| Crystal | Space group | System | Functional | Remark | Rigid ΔW_sep per As atom (doped minus pure crystal) [eV] | Maximum traction under rigid separation [GPa] | Peak traction change Δσ_max/σ_max,0 relative to the pure crystal [%] |
|---|---|---|---|---|---|---|---|
| Si | Fd-3m | cleavage through a sheet of As on Si sites in the (111) plane, 3.9 As per nm² or 1 per 2 primitive cells of the plane, neutral cell, cut between atomic planes 2.36 Å apart | r2SCAN | not checked against measurements | -1.77 | 15.5 | -30.4 |